DFT results

1. ordered SrHf0.75Zr0.25O3 (space group P4/m): DFT-PBE (remark: doubtful: it includes the strain energy of another functional's geometry) E_mix (ref. SrHfO3 and SrZrO3, both I4/mcm) 0.518 meV per atom
2. rhombohedral perovskite LaGaO3: DFT-PBE length of lattice vector a 5.600 Å, c-axis lattice parameter 13.46 Å, volumetric mass density 6.992 g/cm3, average nearest-neighbour interatomic distance 2.087 Å, mean La–neighbor distance (3 nearest neighbors) 2.408 Å; vs lab value: a = 5.579, c = 13.54 Å (high-temperature, LaAlO3 type, high-temperature phase, hexagonal axes); LaGaO3 (perovskite, Pnma): density 7.208 g/cm³ (from unit-cell volume)
3. tungsten telluride (WTe2), substitutional Ta impurity at the W site in a sheet, 14.3% Ta-doped: optB86b-vdW (remark: doubtful: the moment doesn't fit the electron count, so bands are partly filled on this k-mesh) M_tot per cell 0.555 μ_B, largest single-site spin moment (m_max) 0.070 μ_B
4. ZnAl6 (space group R-3m): DFT-PBE length of lattice vector a 2.855 Å, c-axis lattice parameter 48.55 Å
5. intermetallic Co2Pd (space group Immm): vdW-DF magnetic moment 1.3 μ_B/atom
6. ordered Hf0.5Zr0.5NCl, substitutional Te impurity at the Cl site (next to 3 Hf and 3 N) in a sheet, 1 out of 8: DFT-PBE (remark: doubtful) E_vac − EF 6.1 eV
7. strontium aluminum silicide (SrAl2Si2) (space group P-3m1), substitutional Cd impurity at the Al site, 1 out of 12: r2SCAN+rVV10 N(E) within ~0.4 eV of EF 0.145 states/eV per atom
8. rubidium cadmium mercury arsenide (RbCd2Hg2As3) (space group P-4m2): LAK N(E) within ~0.4 eV of EF 0.287 states/eV per atom
9. calcium zirconium oxide (CaZrO3) (space group P3m1): DFT-PBE arithmetic mean of the Voigt and Reuss shear moduli 35.36 GPa, Hill Young's modulus EH 97.81 GPa, elastic stiffness coefficient c11 226.9 GPa, elastic stiffness coefficient c12 163.3 GPa, elastic stiffness coefficient c13 87.22 GPa; vs lab value: CaZrO3 (Pnma): Young's modulus 180 GPa (ceramic)
10. ZrTiSi4 (space group Pmmn), (010) surface, 7.2 Å film: LDA (VWN) (remark: doubtful) N(E) within ~0.2 eV of EF 0.363 states/eV per atom
11. rhodium lead germanide (Rh6PbGe) (space group P-6m2), neutral vacancy on the Rh sublattice (site 2 of 2), 24-atom cell, μi = μi(pure element): DFT-PBE formation energy 0.6 eV
12. MoRu (space group P-6m2), (11-20) surface, 9.6 Å film: PET-OMAD-S (machine-learned potential) surface energy per unit area 2.9 J/m2
13. rhombohedral As, sheet, 1 monolayer: r2SCAN+rVV10 CBM depth below vacuum 3.7 eV
14. In6TeSe2S3 (space group Cm), sheet, 1 layer: PBE+D3(BJ) average nearest-neighbour interatomic distance 2.618 Å, thickness t measured between outermost atomic centres 5.492 Å, length of lattice vector a 6.920 Å
15. InGaSe2 (space group R3m): HSE06@PBE calculated maximum gap around the Fermi energy 1.105 eV, calculated energy separation between the highest filled and lowest empty states 1.105 eV
16. ordered Cd0.25Hg0.25Zn0.5Se (space group Pm): MACE-MPA-0+D3(BJ) (machine-learned potential) arithmetic mean of the Voigt and Reuss shear moduli 15.88 GPa, Hill Young's modulus EH 43.28 GPa, ω_max(Γ) of the simulation cell 206.5 1/cm